DFT results

PdSnTe4 [P2/m, monoclinic]; r2SCAN+rVV10; occupied Te 5s band centre relative to E_F -11.51 eV; Te 5p orbital occupancy per atom 4.1; occupied Te 5p band centre relative to E_F -3.20 eV
Rb2SnBr6 (rubidium hexabromostannate) [I4/m, tetragonal]; r2SCAN+rVV10 shifted to the HSE06 gap; long-wavelength refractive index 1.89; electronic part of the relative permittivity (ε_el) 3.56; 589 nm refractive index 1.96; birefringence in the long-wavelength limit 0.002; double refraction for 589 nm light 0.004; photon energy at which the direct absorption coefficient reaches 1 μm⁻¹ 2.78 eV
Sr2TiGeO6 [Fm-3m, cubic]; DFT-r2SCAN; shear modulus μ 127 GPa; tensile modulus 312 GPa; Poisson's ratio ν 0.23; mass density 5.69 g cm⁻³; B 194 GPa; universal anisotropy index A^U 0.08
MgCrP4O12 [C2/c, monoclinic]; r2SCAN+U; calculated direct gap E_g^dir 1.75 eV